Computed values

Within r2SCAN, Rb3K2AtO6 (C2/m) is found to have a me* of 0.76 m0. Eu2ZnVO2S2 (P3m1) was studied in r2SCAN, where its average volume per atom equals 18 Å3/atom. Cu2Au4GaSb (R-3m) was studied in r2SCAN, where its interband imaginary permittivity ε″ at 0.5 eV equals 68, its interband imaginary permittivity ε″ at 0.75 eV equals 81, its interband imaginary permittivity ε″ at 1 eV equals 68, its interband imaginary permittivity ε″ at 1.25 eV equals 38, its interband imaginary permittivity ε″ at 1.5 eV equals 29 and its interband imaginary permittivity ε″ at 2 eV equals 18. Within r2SCAN+rVV10, Tl2PbUSe4 (P2/m) is found to have a net magnetic moment μ of 0.2 μB/atom. Ag3SbS4 (I-42m) was studied in r2SCAN shifted to the HSE06 gap, where its calculated absorption onset relative to the band gap equals 0.02 eV, its direct absorption edge (α = 10 μm⁻¹) equals 1.96 eV, its α_dir(589 nm) equals 14 per μm and its ideal solar cell efficiency for a 0.5 μm thick absorber with direct absorption only equals 32.3 %. Within r2SCAN, SrMgAgSn2 (I-4m2) is found to have a Sn–Sn nearest-neighbor distance of 2.83 Å, a distance between the nearest silver and tin atoms of 2.85 Å, a distance between the nearest magnesium and tin atoms of 2.85 Å and a distance between the nearest strontium and tin atoms of 3.58 Å. Within r2SCAN+rVV10, KNd3Te8 (P2_1/c) is found to have a K-site Vzz of 0.28 ×10²¹ V/m², an asymmetry parameter of the electric field gradient at K of 0.39, a size of the K NMR quadrupolar coupling CQ of 0.409 MHz and a max. NQR freq. (K) of 0.210 MHz. Within r2SCAN+SOC, HfH2Po (R3m) is found to have an electronic band gap at the r2SCAN+SOC level of 0.09 eV. Within r2SCAN, BaSr2Ag4 (Immm) is found to have a shear modulus of 15.0 GPa, a Young's modulus of 39.0 GPa, a lateral contraction ratio ν of 0.30, a mass per unit volume of 5.71 g cm⁻³, a K of 32.2 GPa and a universal anisotropy factor AU of 0.23. BaHg2TcF8 (P-1) was studied in r2SCAN, where its formation energy per atom equals -2.5 eV per atom. Within r2SCAN, TaRuGa (P-62m) is found to have a real permittivity ε′ at 633 nm of 25 and an imaginary permittivity ε″ at 633 nm of 30. Within r2SCAN, FeNiB2 (Amm2) is found to have a formation energy per atom of -0.3 eV per atom.